We ran TASK on a missing N atom near the SiO2-on-Si3N4 interface (0.7 angstroms inside the Si3N4 (amorphous) from interface 1) (remark: one site in one model; the defect moves or rebonds away from this site; the same calculation in HSE06 missed its lab check) and found that its (+1/-1) charge transition level above the a-Si3N4 VBM is 2.58 eV.
When a Si DB backed by three N atoms near the GaN(1-100)/Si3N4 interface (5.0 angstroms inside the Si3N4 (amorphous) from interface 2) is calculated with HSE06 hybrid DFT (remark: one site in one model; one charge is only metastable; this method missed its lab check), the (+1/-1) charge transition level above the a-Si3N4 VBM is 2.58 eV, the (+1/-1) charge transition level below the CBM of amorphous Si3N4 is 1.86 eV, the ε(0/-1) − E_VBM, GaN is 3.41 eV, the trap level (0/-1) below EC of GaN is -0.20 eV, the (0/-1) charge transition level above the a-Si3N4 VBM is 2.49 eV and the (0/-1) charge transition level below the CBM of amorphous Si3N4 is 1.96 eV.
We ran r2SCAN meta-GGA on interstitial H near the interface of amorphous Al2O3 on amorphous Si3N4 (3.8 Å into the amorphous Si3N4 from interface 2, bonded to 1 N at charge +1, bonded to 1 Si at charge -1) (remark: one site in one model; a metastable level in HSE06; its rebonding leaves an atom further out short of a bond; the H stays a proton, with its electrons on the stack's own atoms; not converged with the cell's size; its depth differs with its charge; the same calculation in HSE06 missed its lab check) and found that its (0/-1) charge transition level above the a-Si3N4 VBM is 0.15 eV.